Simulation summary

When neutral H in an interstitial position in triclinic ordered GaP0.5Sb0.5 in P1 (32-atom cell, chemical potentials of the pure elements) is calculated with DFT-LDA (remark: doubtful: it includes the strain energy of another functional's geometry), the defect formation energy is 1.2 eV.
We ran r2SCAN+SOC on a neutral N monovacancy (next to 2 Al) in monoclinic ordered In0.4Al0.6N in C2 (30-atom cell, chemical potentials of the pure elements) (remark: doubtful: it includes the strain energy of another functional's geometry) and found that its defect formation energy is 3.8 eV.
We ran r2SCAN meta-GGA on a neutral Sr interstitial in orthorhombic SrSnS3 in Cmcm (30-atom cell, chemical potentials of the pure elements) and found that its defect formation energy is 0.2 eV.
When a neutral Zn vacancy (site 1 of 3) in MgCd2Zn3Se6 in P3m1 (36-atom cell, from the pure elements) is calculated with PET-OMat-S (machine-learned potential), the defect formation energy is 3.0 eV.
When a neutral Mo-on-W antisite (site 1 of 2) in W4MoSi10 in Immm (30-atom cell, from the pure elements) is calculated with SCAN (remark: doubtful: it includes the strain energy of another functional's geometry), the defect formation energy is -0.5 eV.
When a neutral Se monovacancy (site 1 of 7) in rhombohedral Cd6HgSe7 in R3m (42-atom cell, chemical potentials of the pure elements) is calculated with vdW-DF3-opt2 (remark: doubtful: it includes the strain energy of another functional's geometry), the defect formation energy is 2.4 eV.
When a neutral Sb-on-P antisite (site 1 of 2) in Ga7P2Sb5 in Cm (42-atom cell, from the pure elements) is calculated with PET-OMat-S (machine-learned potential), the defect formation energy is 0.1 eV.
When a neutral Ga monovacancy in monoclinic Ag2Ga2STe3 in C2 (32-atom cell, chemical potentials of the pure elements) is calculated with DFT (PBEsol), the defect formation energy is 2.4 eV.
We ran r2SCAN+rVV10 on a neutral P interstitial in Ga8P3As2Sb3 in P3m1 (48-atom cell, from the pure elements) (remark: doubtful: it includes the strain energy of another functional's geometry) and found that its defect formation energy is 2.0 eV.
We ran PET-MAD-S 1.6 (machine-learned potential) on a neutral Pd-on-Bi antisite (site 3 of 3) in Sr2Pd3AgBi4 in P-4m2 (30-atom cell, from the pure elements) and found that its defect formation energy is 1.3 eV.
When a neutral Sb monovacancy (site 2 of 3) in monoclinic In4Ga3As4Sb3 in Cm (42-atom cell, chemical potentials of the pure elements) is calculated with DFT (PBEsol) (remark: doubtful), the defect formation energy is 1.1 eV.
When a neutral Zr monovacancy (site 2 of 2) in trigonal HfZr2TaN4 in P3m1 (32-atom cell, chemical potentials of the pure elements) is calculated with DFT (PBEsol), the defect formation energy is 4.0 eV.